Simulation summary

According to RPBE//rev-vdW-DF2, atomic H adsorbed on Mo(110) precovered with 6.2 I per nm² (1.12 nm² cell) (remark: the same calculation in rev-vdW-DF2 missed its lab check on clean surfaces) has a formation energy relative to H2(g) of -0.43 eV and a ΔΔE_ads vs. clean surface (positive = weaker binding) of 0.15 eV. At the optB88-vdW//rev-vdW-DF2 level, OH on Al-terminated γ-TiAl(110) (remark: the same calculation in rev-vdW-DF2 missed its lab check) shows a formation energy w.r.t. H2O(g) + H2(g) of -1.35 eV. At the HSE06 level, interstitial H near the interface of amorphous Al2O3 on amorphous InGaZnO4 (5.2 Å into the amorphous Al2O3 from interface 2, bonded to 1 O at charge +1, bonded to 3 Al at charge -1, Fermi level at the VBM of amorphous InGaZnO4, against H2 molecules) (remark: one site in one model; not checked against measurements) shows an E_f (q = +1) of -3.10 eV and an E_f (q = 0) of 2.52 eV. According to RPBE//rev-vdW-DF2, CH3C(C)NH2 on Rh(111) (remark: the same calculation in rev-vdW-DF2 missed its lab check) has a ΔE_f (vs. CH4(g), NH3(g), H2(g)) of 3.55 eV. At the r2SCAN level, a-In-Zn-O (In:Zn = 1:1) containing an Cl_i defect (three-coordinate chloride site when q = -1, r(Zn–Cl) = 2.33, 2.61 and 2.72 Å, E_C − E_F = 0, ½Cl2 reference state) (remark: a learned potential made the glass; not checked against measurements; one site in one model) shows an E_f (q = -1) of -0.53 eV. At the r2SCAN+rVV10//rev-vdW-DF2 level, CoCl on Co(0001) (remark: the same calculation in rev-vdW-DF2 missed its lab check) shows a formation energy referenced to solid Co and gas-phase HCl and H2 of -0.63 eV. According to r2SCAN, oxygen vacancy near the a-ZrO2/a-Al2O3 interface (4.1 Å into the amorphous ZrO2 from interface 2, site bonded to 3 Zr, E_F at the VBM of amorphous ZrO2, vs. O2 molecules) (remark: one site in one model; not converged with the cell's size; not checked against measurements) has an E_f (q = +1) of 2.16 eV and an E_f (q = 0) of 5.70 eV. According to RPBE//rev-vdW-DF2, Ni(CH3N(CH3)CH2CHN(CH3)CH3) adsorbed on Ni/Si-terminated NiSi(010) (axes b < a < c) (remark: the same calculation in rev-vdW-DF2 missed its lab check) has a formation energy relative to Ni(s), CH4(g), NH3(g) and H2(g) of 6.83 eV. According to HISS, one added water molecule (whole or as two hydroxyls) in amorphous In-Zn oxide (In:Zn = 1:3) (at a site beside a void where it rests at charge 0 as two hydroxyls, with O bonded to Zn at 1.96 Å, Zn at 2.08 Å, Zn at 2.48 Å, and O bonded to Zn at 2.07 Å, In at 2.16 Å, Zn at 2.37 Å, Fermi level at the conduction band minimum, against water vapour) (remark: a learned potential made the glass; not checked against measurements, and a related check on crystals missed; without dispersion; one site in one model) has an E_f (q = 0) of -1.09 eV. At the optB88-vdW//rev-vdW-DF2 level, RuCp(CO) adsorbed on Ru(10-15) (remark: the same calculation in rev-vdW-DF2 missed its lab check) shows a formation energy relative to Ru(s), CH4(g), H2O(g) and H2(g) of 4.20 eV. At the rev-vdW-DF2 level, CH2CC* on Si-terminated IrSi(011) (setting with b < a < c) (remark: this method missed its lab check) shows a formation energy w.r.t. CH4(g) + H2(g) of 4.46 eV. At the DD-PBE0 level, interstitial O in a non-crystalline In-Ga-Zn mixed oxide (In:Ga:Zn = 1:1:2 by moles of metal) (site whose q = 0 relaxed structure is a peroxide, cation distances 1.94 Å (Ga), 1.98 Å (Zn) and 2.24 Å (Zn) for one O, 2.09 and 2.22 Å (both Zn) for the other, n-type limit with E_F at the CBM, ½O2 reservoir) (remark: a learned potential made the glass; not checked against measurements, and a related check on crystals missed; one site in one model) shows an E_f (q = 0) of 0.85 eV and an E_f (q = -2) of -2.22 eV. According to r2SCAN, fluorine incorporated in place of oxygen in an amorphous In-Ga-O network (In-to-Ga ratio of 1 to 1) (relative to half a molecule each of F2 and O2, electron chemical potential at the CBM, O site with original nearest neighbours Ga at 1.82, 2.01 Å and In at 2.16, 2.20 Å) (remark: a learned potential made the glass; not checked against measurements; one site in one model; in a larger cell the conduction band may take its electrons) has an E_f (q = -1) of 1.08 eV. According to HSE06 (relaxed in HSE06), interstitial chlorine in amorphous InGaZnO4 (site optimized at q = -1 to chloride, Cl bound to In, Ga and Ga neighbors at 2.50, 2.58 and 2.68 Å respectively, ε_F at the CBM, Cl chemical potential from ½Cl2) (remark: a learned potential made the glass; not checked against measurements; one site in one model; includes a lasting rearrangement of the glass) has an E_f (q = -1) of -0.66 eV. According to r2SCAN, fluorine incorporated in place of oxygen in an amorphous In-Zn-O network (In-to-Zn ratio of 1 to 5) (O site originally coordinated by three Zn (2.02, 2.04, 2.05 Å) and one In (2.30 Å), E_F at the CBM, referenced to ½F2 and ½O2) (remark: a learned potential made the glass; not checked against measurements; one site in one model) has an E_f (q = +1) of -1.21 eV. According to r2SCAN+rVV10//rev-vdW-DF2, Ta(NH3)F5 on N-terminated ε-TaN(10-11) (remark: the same calculation in rev-vdW-DF2 missed its lab check; some starts fell apart, so it may be short-lived) has a formation energy relative to Ta(s), HF(g), NH3(g) and H2(g) of -10.85 eV. At the optB88-vdW//rev-vdW-DF2 level, CH3N(CH)NH2 on W(110) (remark: the same calculation in rev-vdW-DF2 missed its lab check) shows a ΔE_f (vs. CH4(g), NH3(g), H2(g)) of 1.46 eV. At the optB88-vdW//rev-vdW-DF2 level, COH(ads) on β-Mo2N(001) (Mo/N-term.) (remark: the same calculation in rev-vdW-DF2 missed its lab check) shows a ΔE_f (vs. CH4(g), H2O(g), H2(g)) of 1.00 eV. At the optB88-vdW//rev-vdW-DF2 level, AlI2* on Al-terminated Al3Ta(110) (remark: the same calculation in rev-vdW-DF2 missed its lab check) shows a formation energy referenced to solid Al and gas-phase HI and H2 of -3.48 eV. At the optB88-vdW//rev-vdW-DF2 level, RuCl* on Al-terminated RuAl(100) (remark: the same calculation in rev-vdW-DF2 missed its lab check) shows a formation energy referenced to solid Ru and gas-phase HCl and H2 of -0.67 eV. According to HSE06 (relaxed in HSE06), nitrogen incorporated in place of oxygen in an amorphous Ga-Zn-O network (Ga-to-Zn ratio of 1 to 5) (E_F at CBM, vs. ½N2 and ½O2, original O-site coordination: 1 Ga (1.82 Å) + 3 Zn (1.96, 2.02, 2.38 Å)) (remark: a learned potential made the glass; not checked against measurements, and a related check on crystals missed; one site in one model) has an E_f (q = +1) of 5.75 eV, an E_f (q = 0) of 4.43 eV and an E_f (q = -1) of 3.38 eV. According to RPBE//rev-vdW-DF2, adsorbed MoBr on tetragonal MoSi2(112) (Si termination, Si precoverage 7.3 nm⁻²) (1.24 nm² surface supercell) (remark: the same calculation in rev-vdW-DF2 missed its lab check on clean surfaces; the search may have missed a lower arrangement of the layer) has a formation energy referenced to solid Mo and gas-phase HBr and H2 of -1.20 eV and a ΔΔE_ads vs. clean surface (positive = weaker binding) of 0.30 eV. At the HSE06 (relaxed in HSE06) level, a-In-Ga-O (In:Ga = 1:2) containing an O_i defect (at a site where it rests at charge 0 as a peroxide ion, with O bonded to Ga at 2.00 Å, In at 2.27 Å, and O bonded to Ga at 1.91 Å, Ga at 2.02 Å, Fermi level at the conduction band minimum, against ½O2) (remark: a learned potential made the glass; not checked against measurements, and a related check on crystals missed; one site in one model) shows an E_f (q = 0) of 1.32 eV, an E_f (q = -1) of 0.16 eV and an E_f (q = -2) of -1.12 eV. According to r2SCAN, interstitial H near the interface of Al2O3 on GaN(0001) (5.1 Å into the amorphous Al2O3 from interface 1, the Ga face, (0001), of GaN against Al2O3, bonded to 1 O at charge +1, bonded to 1 Al at charge -1, Fermi level at the VBM of GaN, against H2 molecules) (remark: one site in one model; includes a wider rearrangement of the stack; not checked against measurements) has an E_f (q = +1) of -2.08 eV.